Calculated properties

| Formula | Space group | Case | Functional | Remark | Result |
|---|---|---|---|---|---|
| Ni3InAl2 intermetallic | - | (110) slab, approximately 8 Å thick, indexed in the ordered unit cell, with Si on the outermost Al sites | HSE06 hybrid DFT | - | N(E) within ~0.2 eV of E_F 0.352 states/eV per atom |
| La2IrAu3Al4 intermetallic | C222 | Ga_{Au} (4-fold site), 1 in every 9 substituted | r2SCAN meta-GGA | - | cell parameter a 6.203 Å; b 6.229 Å; c 10.44 Å; average of the 4 shortest interatomic distances from the doping site 2.533 Å; relative variation of the volume per atom -0.198 % |
| Pd3Au3Ag intermetallic | P63/m | (0001) facet, film thickness 11.7 Å | r2SCAN+SOC | - | calculated bandgap 0.00 eV |
| Sn6Ge5Si | P3m1 | Ga_{Sn} (site 4 of 6), 1 in every 24 substituted | DFT-LDA | doubtful: the average over energy may be far from the value at the Fermi level itself, and can even change the other way | N(E) within ~0.4 eV of E_F 0.155 states/eV per atom |
| K2LaO6I | Fm-3m | N_{O}, 16.7% N-doped | AM05 | - | total spin moment per cell 1 Bohr magnetons; largest single-site spin moment (m_max) 0.517 Bohr magnetons |
| Li2SrGeS4 | I-42m | (100) surface, 9.8 Å film | SOGGA | doubtful: it includes the strain energy of another functional's geometry | surface energy σ 0.49 J m-2 |
| Cd5ZnS5Te | P3m1 | Hg_{Cd} (site 3 of 5), 1 in every 20 substituted | BEEF-vdW | doubtful: it includes the strain energy of another functional's geometry | substitutional energy 1.30 eV |
| Sc4PSe2S | P2/m | Te_{S}, 1 in every 4 substituted | optB88-vdW | - | N(E) within ~0.4 eV of E_F 0.494 states/eV per atom |
| chromium aluminum selenide CrAlSe3 | P21/m | free-standing 2D crystal, number of layers: 1 | TASK | - | ionization potential 6.01 eV |
| Y3Co2 | P-3m1 | (0001) surface, 11.6 Å film | DFT-LDA | - | electron work function 2.77 eV |
| scandium rhodium cobalt silicide ScRhCoSi2 | I-4m2 | (100) facet, film thickness 3.8 Å | DFT (PBEsol) | - | N(E) within ~0.2 eV of E_F 0.875 states/eV per atom |
| calcium rhodium nitride CaRhN | P4/mmm | (110) facet, film thickness 12.6 Å | N12 | - | N(E) within ~0.2 eV of E_F 0.429 states/eV per atom |
| gold oxide AuO | C2/c | V_{Au}⁰ (next to 4 O), 32-atom supercell | vdW-DF2 | - | N(E) within ~0.4 eV of E_F 0.319 states/eV per atom |
| silver oxide AgO | P42/mmc | - | SevenNet-0 (machine-learned potential) | - | elastic stiffness c11 90.46 GPa; elastic stiffness c12 93.73 GPa; elastic stiffness c13 94.53 GPa; elastic stiffness c33 206.6 GPa; elastic stiffness c44 10.41 GPa |
| Co3Ni | Pmmn | (100) surface, 6.0 Å film | mBEEF | - | calculated bandgap 0.00 eV |
| niobium nitride Nb4N5 | I4/m | (100) facet, film thickness 3.4 Å | HSE06 hybrid DFT | - | calculated bandgap 0.00 eV |
| ZrPtPdIn | F-43m | - | r2SCAN meta-GGA | - | cell parameter a 6.593 Å |
| Zr4PtCu intermetallic | P4/mmm | - | MACE-MPA-0 (machine-learned potential) | - | V/N 19.8 Å^3/atom |
| cadmium mercury zinc telluride CdHgZnTe3 | P3m1 | V_{Te}⁰ (site 1 of 6), vs. pure elements, 36 atoms/cell | r2SCAN+rVV10+SOC | doubtful: it includes the strain energy of another functional's geometry | defect formation energy 2.12 eV |
| NiAu2Zn intermetallic | - | (110) slab, slab thickness of about 8 Å | DFT (PBEsol) | - | electron work function 4.97 eV |
| Ba2Pt3 intermetallic | Cmce | (110) facet, film thickness 7.3 Å | DFT (PBEsol) | - | N(E) within ~0.2 eV of E_F 0.491 states/eV per atom |
| Zr5Sb3 | P63/mcm | neutral Sb-on-Zr antisite (5-fold site), 48-atom cell, Sb-rich | MACE-MPA-0 (machine-learned potential) | - | defect formation energy -0.49 eV |
| TiSi3O8 | P3m1 | - | rigid-ion Morse (force field) | doubtful: the cell and its end members may not have kept one structure | enthalpy of mixing ΔH_mix from the P63/mmc end members SiO2 and TiO2 25.96 meV atom⁻¹ |
| strontium copper germanide SrCuGe | P4/nmm | Ni_{Cu}, 1 in every 8 substituted | HSE06 hybrid DFT | doubtful: it includes the strain energy of another functional's geometry | substitutional energy -0.05 eV |